Simulation summary

Task: estimate the r2SCAN result for Ti2NiRu (P4/mmm, #123).
Answer: ΔHf -0.6 eV per atom